- hexagonal PtAg15 (P-6m2, hexagonal), neutral interstitial C atom, 32-atom cell, Pt-rich: r²SCAN (remark: doubtful: it includes the strain energy of another functional's geometry) formation energy E_f 3.5 eV
- α-TiAu, Ge incorporated on the Ti sublattice, 1 in 16: HSE substitution energy 0.9 eV
- TaNbC2 (P4/nmm), (100) surface, 4.7 Å film: HSE calculated band gap 0.0 eV
- hexagonal Nb5Si3, Sb incorporated on the Nb sublattice (8-fold site), 1 in 20: r²SCAN substitution energy 3.8 eV
- triclinic CuSbS2 (P-1, triclinic), neutral S monovacancy (4-fold site), 32-atom cell: HSE calculated largest energy gap near the Fermi level 1.367 eV, calculated energy separation between the highest filled and lowest empty states 1.367 eV [expt.: CuSbS2 (Pnma): band gap 1.5 eV (direct, p-type)]
- Sc6In2O (Fm-3m): DFT-LDA DOS near E_F (about ±0.4 eV) 1.047 states/eV per atom
- monoclinic As2Se3 (C2/m, monoclinic), Ir incorporated on the As sublattice (3-fold site), 1 in 12: r2SCAN+rVV10 substitution energy 0.5 eV
- tetragonal FeRhPd (100) surface (P4/nmm, tetragonal), 5.4 Å film: r²SCAN (remark: doubtful: it includes the strain energy of another functional's geometry) surface energy σ 2.0 J m-2
- trigonal InAl2 (P-3m1, trigonal): WC (remark: doubtful: it includes the strain energy of another functional's geometry) E_form 0.1 eV/atom
- monoclinic HgGeSe (010) surface (P21/m, monoclinic), 4.0 Å film: DFT-LDA electron affinity 4.1 eV
- In2SSe2 (I41md), Cd substituting for In, 1 in 12: r²SCAN lattice parameter along the a axis 7.440 angstrom, cell length c 12.22 angstrom, mean dopant–neighbour distance over the 4 closest atoms 2.648 angstrom, atomic volume change ΔΩ/Ω_0 -0.626 %
- NbNiAs (Pnma), (100) surface, 9.4 Å film: r²SCAN WF 4.9 eV
- monoclinic In2Ga2Te3S3 (Cm, monoclinic): SevenNet-l3i5+D3(BJ) (machine-learned potential) bulk elastic modulus 28 GPa
- Pd8Cu (I4/mmm), (110) surface, 5.8 Å film: GGA-PBEsol WF 5.2 eV
- monoclinic ScCuSeS (Cm, monoclinic): DFT-LDA (remark: doubtful: it includes the strain energy of another functional's geometry) mixing energy relative to ScCuSe2 and ScCuS2 in the P3m1 structure 0.672 meV atom⁻¹
- Cd2Zn2S3Te (R3m), (11-20) surface, 10.1 Å film: HSE calculated minimum direct band gap 2.132 eV
- monoclinic CaTi2WO8 (100) surface (C2/m, monoclinic), 7.0 Å film: HSE surface energy σ 0.3 J m-2
- rhombohedral V3Mo2 (11-20) surface (R-3m, rhombohedral), 6.3 Å film: r2SCAN+SOC DOS near E_F (about ±0.2 eV) 1.257 states/eV per atom
- LaIrAl (Pnma), (010) surface, 8.5 Å film: PET-OMAD-S (machine-learned potential) surface energy σ 1.2 J m-2
- tetragonal Nb2AlSb3 (P-4m2, tetragonal), Si incorporated on the Sb sublattice (8-fold site), 1 in 24: r²SCAN lattice parameter along the a axis 3.815 angstrom, cell length c 8.361 angstrom, mean dopant–neighbour distance over the 8 closest atoms 2.692 angstrom, atomic volume change ΔΩ/Ω_0 -1.034 %
- triclinic In3Ga5P2As6 (P1, triclinic), Si incorporated on the In sublattice (site 3 of 3), 1 in 6: HSE (remark: doubtful: it includes the strain energy of another functional's geometry) substitution energy 1.4 eV
- Ba2CuGe2O7 (P-421m), (100) surface, 8.5 Å film: HSE surface energy σ 1.5 J m-2
- orthorhombic Zr6FeCo5 (Cmmm, orthorhombic): PBEsol+SOC DOS near E_F (about ±0.4 eV) 0.925 states/eV per atom, largest local spin magnetic moment μ_spin 1.003 μB, maximum on-site orbital magnetic moment (absolute value) 0.055 μB
- triclinic Cs3RbBi4H4 (P1, triclinic): HSE (remark: doubtful: it includes the strain energy of another functional's geometry) mixing energy relative to CsBiH and RbBiH in the C2/m structure 1.313 meV atom⁻¹